formula; space group; case; theory; rigid separation energy (at a rigid opening of 2.2 Å) [J/m²]; rigid separation energy (rigidly separated, far apart) [J/m²]
cubic iron; No. 229; (110) cleavage through a layer of substitutional Pd on Fe sites, Γ_Pd = 4.55 nm⁻² (1 per 4 primitive 2D cells), cell charge q = 0, cleaved between atomic planes spaced by 1.97 Å; GGA-PBEsol; 4.711; 5.139
hexagonal cobalt; No. 194; (0001) cleavage through a layer of substitutional Ti on Co sites, Γ_Ti = 4.78 nm⁻² (1 per 4 primitive 2D cells), cell charge q = 0, cleaved between atomic planes spaced by 1.98 Å; GGA-PBEsol; 4.731; 5.134